Computed values

GaAl2As3 in C2221 by PBEsol => static ε$_{r}$ 12.7
CaO$_{2}$ in C2/c, #15 by r2SCAN+D4 => static ε$_{r}$ 8.8
NiAs-type MgTe, under biaxial strain of +1.5% in the (0001) plane by r2SCAN => static ε$_{r}$ 19.7; vs observed: unstrained MgTe (β, wurtzite, P63mc): static permittivity 6.1
chalcopyrite ZnSiP$_{2}$ in I$\bar{4}$2d, #122, -3% uniaxial deformation along [110] by r2SCAN => static ε$_{r}$ 11.2; vs observed: unstrained ZnSiP2 (I-42d): static permittivity 11.2